formula; space group; method; remark; average altermagnetic spin splitting (HSE06) [eV]
BiNiO3; R3c; a study of an altermagnet's splitting in HSE06 (with r2SCAN+U's k-mesh correction); from a coarse k-mesh; 0.031
CsMnCrF6; Imma; a study of an altermagnet's splitting in HSE06 (with r2SCAN+U's k-mesh correction); from a coarse k-mesh; 0.028
La2CoIrO6; P21/c; a test of r2SCAN+U's magnetic order (no splitting calculated); -; 0.000
Li2OsO4; I41md; a test of r2SCAN's magnetic order (no splitting calculated); -; 0.000
CoTeO4; P2_1/c; a test of r2SCAN+U+rVV10's magnetic order (no splitting calculated); -; 0.000
ZnPdF4; I4_1md; a study of an altermagnet's splitting in HSE06 (with r2SCAN's k-mesh correction); -; 0.054
LiNiO2; C2/c; a test of r2SCAN+U's magnetic order (no splitting calculated); -; 0.000
Li2MnO2; I2_12_12_1; a study of an altermagnet's splitting in HSE06 (with r2SCAN's k-mesh correction); from a coarse k-mesh; 0.100
BaCu2O2F2; I4_1; a test of r2SCAN's magnetic order (no splitting calculated); -; 0.000
NaLiFe2F6; Pc; a study of an altermagnet's splitting in HSE06 (with r2SCAN's k-mesh correction); from a coarse k-mesh; 0.003
Ba2MnO3; C222_1; a study of an altermagnet's splitting in HSE06 (with r2SCAN's k-mesh correction); from a coarse k-mesh; 0.032
AgF2; I4_1/a; a study of an altermagnet's splitting in HSE06 (with r2SCAN's k-mesh correction); -; 0.039
LiMnP; P4222; a study of an altermagnet's splitting in HSE06 (with r2SCAN's k-mesh correction); -; 0.053
AgMnSeI; Cc; a study of an altermagnet's splitting in HSE06 (with r2SCAN's k-mesh correction); from a coarse k-mesh; 0.082
Ni2MnF6; P4_2/mnm; a study of an altermagnet's splitting in HSE06 (with r2SCAN+U's k-mesh correction); from a coarse k-mesh; 0.054
CuMn2Ge2O6(OH)4; P2_1/c; a study of an altermagnet's splitting in HSE06 (with r2SCAN's k-mesh correction); from a coarse k-mesh; 0.085